Simulation summary

| compound | symmetry | functional | remark | magnetic moment [μB per atom] |
|---|---|---|---|---|
| TiPt6Cu5 | Cmmm, #65 | r2SCAN meta-GGA | - | 0.0 |
| CaMg4Te5 | I4/mmm, #139 | r2SCAN+rVV10 | - | 0.0 |
| GeSb2Se5 | Pnma | r2SCAN+rVV10 | - | 0.0 |
| Ca3Fe4Ru2Si6 | C2/m, #12 | r2SCAN meta-GGA | - | 0.0 |
| BaIrTe3 | Pnma, #62 | r2SCAN meta-GGA | - | 0.0 |
| BaNi2TiO6 | P-1, #2 | r2SCAN+U | the magnetic order is undecided | 0.2 |
| ScNiAs | F-43m, #216 | r2SCAN+rVV10 | - | 0.0 |
| CdFe4V2O12 | R3m, #160 | r2SCAN+U | - | 0.0 |
| CaZn3S4 | Pmn2_1, #31 | r2SCAN meta-GGA | - | 0.0 |
| Lu3RhO6 | R-3 | r2SCAN+rVV10 | - | 0.0 |
| CaZnUO5 | I4/mmm, #139 | r2SCAN meta-GGA | - | 0.0 |
| 2H-NbSe2 | - | r2SCAN meta-GGA | the magnetic order is undecided | 0.3 |
| Li2CoN | Immm, #71 | DFT (PBEsol) | - | 0.0 |
| Y2Cu2MgS5 | I4/mmm, #139 | r2SCAN+rVV10 | - | 0.0 |
| Li3In2Se4F | I-4m2 | r2SCAN meta-GGA | - | 0.0 |
| La6VN | P2_1/m, #11 | r2SCAN meta-GGA | - | 0.0 |
| Nb6Fe7Al16 | Fm-3m, #225 | r2SCAN meta-GGA | - | 0.1 |
| Sc5Ni2Sb | I4/mcm, #140 | DFT (PBEsol) | - | 0.0 |
| LaMo2Al20 | Fd-3m, #227 | r2SCAN meta-GGA | - | 0.0 |
| CuBS2 | R3m, #160 | r2SCAN meta-GGA | - | 0.0 |
| Ti8Ta18Mn | Im-3m, #229 | r2SCAN meta-GGA | - | 0.0 |
| Cu5GaO4 | R-3m, #166 | r2SCAN meta-GGA | - | 0.0 |
| Ba3Mn3O7 | Cc, #9 | HSE06 hybrid DFT | - | 0.0 |
| CdGa6GeAs8 | Imm2, #44 | r2SCAN meta-GGA | - | 0.0 |